Computed values

Formula; Symmetry; Theory; Remark; Formation enthalpy [eV atom⁻¹]; measured
HgZn4S3Se2; Cm, #8; PBEsol; -; -0.61; -
ZnMnTe2; Pmmm, #47; PBEsol; -; -0.07; -
alpha-SnSe; Pnma, #62; SevenNet-0 (machine-learned potential); doubtful: it includes the strain energy of another functional's geometry; -0.45; formation enthalpy = -86.4 kJ/mol, or -0.448 eV/atom
AlH2F; P4/mmm, #123; PBE; -; -1.15; -
pyrochlore Ho2Mn2O7; -; PBE+U; -; -2.91; -
TiTaN2; I41/amd, #141; PBE; -; -1.32; -
RbMnHg3F9; P-6c2, #188; PBE+U; -; -2.13; -
AgTi3Se6; P-3m1; vdW-DF-cx; doubtful: it includes the strain energy of another functional's geometry; -0.99; -